When a (111) slab of IrIn3 intermetallic (space group P42/mnm) (half a layer of In termination above In) is calculated with r²SCAN, the surface energy is 0.77 J m⁻².